* bond scission of adsorbed CF2C(O)CC(CF3)O that gives CF3C(O)CC(CF)O* and F* on rhodium (100): optB88-vdW//rev-vdW-DF2 (remark: the same calculation in rev-vdW-DF2 missed its lab check) reaction barrier measured from the adsorbed reactant 0.44 eV
* reaction Ru(C6H6)(chd)* → Ru(C6H6)* + chd* on Al-terminated RuAl(100) precovered with 1.2 chd per nm², 1.61 nm² cell, chd: 1,3-cyclohexadiene: harmonic transition-state theory on RPBE//rev-vdW-DF2 (remark: no saddle, and the path may rise further; may be too fast, as any rise to the separated fragments isn't counted) log10 of the reactive uptake coefficient at 300 °C, excluding site blocking by the layer -42.2
* diffusion of the pair of substitutional F and a vacancy on N sites in bulk rock-salt TiN: r²SCAN (remark: not checked against measurements) migration energy 2.93 eV
* molybdenum carbide MoC (P-6m2, #187), substitutional Ir impurity at the C site (IrC): optB86b-vdW on r²SCAN geometries (remark: not checked against measurements; may not be converged with the cell's size) solution energy of Ir relative to bulk Ir and diamond 6.81 eV
* baddeleyite-type HfO2, C–Sc complex (CO–ScHf), ground-state configuration in each charge state: HSE06 (remark: not checked against measurements) relaxation volume for q = +2, EF at the VBM -1.8 Å³, relaxation volume ΔV_rel of the +2 charge state, Fermi energy at the conduction band edge -1.7 Å³
* bare ZrN(100), ordered monolayer of the carboxylic acid C13H26O2 (R-COOH → RCOO* + ½ H2, R = dodecyl), 4.77 molecules per nm², 1 per cell: r²SCAN+rVV10 on rev-vdW-DF2 geometries (remark: not checked against measurements) energy change per molecule on reaction of the gas with the uncoated surface (negative if energy is released) -4.08 eV, bare-substrate work function 2.28 eV
* a-Ga-Zn-O (cation ratio Ga:Zn = 1:1), O atom (neighbours Ga at 1.84 Å (which has 4 O), Ga at 1.86 Å (4 O), Ga at 1.94 Å (3 O); 3.18 Å from the defect) at an O vacancy (charge 0; the missing O was bonded to 2 Ga and 1 Zn; nearest metals Zn at 1.6 Å, Ga at 1.6 Å, Ga at 2.7 Å, Zn at 3.7 Å and Ga at 3.7 Å), broadened by 1 eV, energy scale aligned to the experimental peak of ZnO: r²SCAN with a full core hole (remark: not checked against measurements; a learned potential made the glass) absolute height of the 1st of 3 peaks in the oxygen K-edge absorption spectrum 1.02 Mb, O K-edge absorption cross section at the 2nd of 3 peaks 1.08 Mb, σ_peak (O K-edge XAS, peak 3 of 3) 0.43 Mb
* hydroxylated α-cristobalite SiO2(101) (single silanols, 4.9 OH/nm²), band of the O-H stretch of hydrogen-bonded OH bonded to Ge (the lower in wavenumber of 2 such; one mode per cell) at the reacting site after the step Ge-O-H* + Hf(NMe2)4 → Ge-O-Hf(NMe2)3* + HNMe2 (earlier: GeCl4 binds at O-H and loses Cl as HCl, then H2O replaces the grafted group's Cl with OH, releasing HCl (three times)), 1.6 nm² per periodic cell: r²SCAN+rVV10 (remark: such values missed their lab check in r2SCAN+rVV10; the product may have lower forms; rough for a hydrogen-bonded group) band position with Morse anharmonic correction 2883 cm⁻¹
* gallium antimonide GaSb (F-43m, #216), interstitial Li at the (110) antiphase boundary, charge state +1, relative to its most stable bulk site: HSE06 on r²SCAN geometries (VASP) (remark: not checked against measurements) relative energy of the site adjacent to 3 Ga and 1 Sb atoms at a distance of 1.1 Å from the middle of the fault 0.011 eV, relative energy of the site adjacent to 4 Ga and 6 Sb atoms at a distance of 3.2 Å from the middle of the fault -0.049 eV
* gas-phase dissociative ionization e⁻ + Si(tBu)F3 → Si(tBu)F2 + F⁺ + 2 e⁻: CCSD(T)//ωB97X-D3(BJ) (remark: not checked against measurements) thermochemical threshold at 0 K 24.39 eV
* thermal ALD of Ni2Al3 on Al-terminated Ni2Al3(10-11) from Ni(PF3)4, then AlH(CH3)2, doses: 10 Pa for 2 s then 100 Pa for 10 s, with 5 s purges: a mean-field microkinetic model on rev-vdW-DF2 (worse than guessing on published processes) (remark: this model missed its lab check; the cycles deposit an excess of the co-reactant's metal, with solid Al4C3 favoured; the co-reactant alone keeps depositing its own metal) net areal density of Al atoms added per cycle at 100 °C 820 atoms/nm², net areal density of Ni atoms added per cycle at 100 °C 0.00 atoms/nm²
* ordered ZnSe0.25S0.75 (P-43m, #215), Si interstitial (Si_i), alloy with an ordered atomic arrangement: HSE06 (remark: a lower state may be missing; the host's gap may be too narrow; the guest may have taken a host atom's site; this method missed its lab check) trap level Et − Ev (4+/2+) 1.01 eV, trap depth Ec − Et (4+/2+) 2.02 eV